Calculated properties

Cu₂Mg₂Ca₃P₄ in P3̄m1, No. 164 | r2SCAN meta-GGA | hole polaron mass 0.35 m_e
CuNi₂ in P3̄m1, No. 164 | r²SCAN + SOC | magnetic anisotropy constant -0.66 MJ/m³ | magnetic anisotropy energy -0.066 meV per magnetic atom
Pt₁₂CrV₃ in P4/mmm, No. 123 | r²SCAN + SOC | orbital moments (spins along [110], Cr) 0.079 μB
Rb₈I₃Br₄ in C2/m, No. 12 | r²SCAN+rVV10 | net magnetic moment 0.00 μB per atom
K2TeCl6 in P21/c | r²SCAN+rVV10 | rms displacement at 298 K (Te, a) 0.147 Å
Mg₃Si₂O₅(OH)₄ bilayer | r²SCAN+rVV10 | work of separation 0.221 J/m² | shear stiffness 7.0 GPa/nm
double perovskite NbDySr₂O₆, W on the Nb site | r²SCAN with HSE06 band edges | zero phonon line (hole capture at charge 0) 4.16 eV | relaxation energy (hole capture at charge 0) 0.89 eV | mean phonon energy (hole capture at charge 0) 82 meV | lower bound on the Huang Rhys factor (hole capture at charge 0) 10.9 | classical barrier to nonradiative capture (hole capture at charge 0) 2.98 eV | emission peak if radiative (hole capture at charge 0) 3.27 eV
Cu2PaF8 in I-42m | HSE06 hybrid DFT | sizes of the largest moments within atomic spheres (Cu) 0.48 μB
GaNi₉Fe₂ in P4/mmm, No. 123 | r²SCAN + SOC | magnetic anisotropy constant -0.14 MJ/m³ | magnetic anisotropy energy -0.012 meV per magnetic atom
GaInSr₂S₅ in Cmc2₁, No. 36 | r2SCAN meta-GGA | rms displacement along one axis at 298 K (Sr) 0.110 Å | rms displacement along one axis at 298 K (In) 0.107 Å | rms displacement along one axis at 298 K (Ga) 0.099 Å | rms displacement along one axis at 298 K (S) 0.106 Å
TaRhPt2 in P4/mmm | r2SCAN meta-GGA | field gradient Vzz (Pt) -7.80 ×10²¹ V/m² | field gradient's asymmetry (Pt) 0.56
InAuPd₆ in P6̄m2, No. 187, Mössbauer signal from 197Au nuclei | r2SCAN meta-GGA | quadrupole splitting (Au) -0.09 mm/s